Calculated properties

## InSSi (space group No. 164)
r2SCAN+rVV10 results
heat of formation: -0.45 eV per atom

## GaMo$_{3}$N$_{5}$ (space group No. 33)
r2SCAN+rVV10 results
heat of formation: -0.57 eV per atom

## La$_{2}$NbO$_{5}$ (space group No. 8)
r²SCAN results
heat of formation: -3.38 eV per atom

## Mn5S8 (space group P-4)
r2SCAN+rVV10 results
heat of formation: -0.69 eV per atom

## Ni$_{2}$Pd$_{3}$ (space group No. 166)
r²SCAN results
heat of formation: 0.01 eV per atom

## YNiCoO4 (space group Pnma)
r2SCAN+U results
heat of formation: -2.12 eV per atom

## Se$_{7}$WZr$_{2}$ (space group No. 11)
r2SCAN+rVV10 results
heat of formation: -1.10 eV per atom

## Co$_{4}$LiMg$_{3}$Mn$_{8}$S$_{16}$ (space group No. 115)
r²SCAN results
heat of formation: -1.05 eV per atom